tetragonal AgLaOSe (P4/nmm) by r²SCAN => hole effective mass m_h* harmonically averaged over directions 0.537 mₑ
monoclinic CdMg₃SSeTe₂ (Cm) by r²SCAN (remark: doubtful) => hole effective mass m_h* harmonically averaged over directions 0.534 mₑ
rhombohedral PdHf₂Te₃Se₃ (R3) by r²SCAN+rVV10 (remark: doubtful: the gap is so narrow that the bands may be inverted) => hole effective mass m_h* harmonically averaged over directions 0.517 mₑ
NiS6F2 (C2/m) by HLE16 (remark: doubtful) => hole effective mass m_h* harmonically averaged over directions 2.269 mₑ
monoclinic TlAuI₂ (thallium gold iodide) (C2/m) by r²SCAN => hole effective mass m_h* harmonically averaged over directions 0.631 mₑ
triclinic AlInCuLiTeS₃ (P1) by GGA-PBEsol => hole effective mass m_h* harmonically averaged over directions 0.474 mₑ, Voigt–Reuss–Hill shear modulus 21.84 GPa, Young's modulus E in the Hill approximation 57.68 GPa, maximum phonon frequency at Γ (simulation cell) 414.5 cm-1, excess enthalpy over a mechanical mixture of I4̄ LiCuInAlTe₄ and I4̄ LiCuInAlS₄ 25.10 meV per atom, ν_VRH 0.320
monoclinic Nb₂GaAlCa₂O₁₀ (C2) by EV93 => hole effective mass m_h* harmonically averaged over directions 2.658 mₑ
SrCaCdAsSb (Cmc21) by MS1 => hole effective mass m_h* harmonically averaged over directions 0.299 mₑ
NaLi2F3 (Immm) by r²SCAN+SOC (remark: doubtful) => hole effective mass m_h* harmonically averaged over directions 2.433 mₑ
CaMg2H6 (P4/mmm) by LAK => hole effective mass m_h* harmonically averaged over directions 0.644 mₑ
In2Al3As4Bi (R3m) by TASK => hole effective mass m_h* harmonically averaged over directions 0.193 mₑ
Cd3Be3Se5Te (P3m1) by GGA-PBEsol => hole effective mass m_h* harmonically averaged over directions 0.328 mₑ